First-principles data

HSE06 run on Ta3NbW4 (Cmmm) finished: computed VBM–CBM gap = 0.0 eV